Calculated properties

With PBEsol ΔSCF on r2SCAN+rVV10 geometries, we obtain for a surface Hf atom (bonded to 6 O, and to Cl of the adsorbate; 1.9 Å below the adsorbate-free surface's top heavy atom) beside intact adsorbed HCl on hydroxylated monoclinic HfO2(-111) surface (2.3 terminal OH/nm², 2.3 bridging OH/nm²) (0.76 nm⁻² coverage) (remark: its lab check passed, but had no case like this; its calibration, in a metal, may not carry over; at best metastable, as a reacted form is lower; less sure for a transition metal in a compound) a binding energy E_b of the hafnium 4f7/2 level with respect to the vacuum level of the surface without adsorbates (calibrated to one measured line) of 21.19 eV.